1. Mg₂CdZnS₄ [P3m1, #156], +2.4% biaxial strain in the (0001) plane: MACE-MPA-0 (machine-learned potential) energy relative to the unstrained cell 8.048 meV/atom, mean in-plane stress, positive in tension 2.252 GPa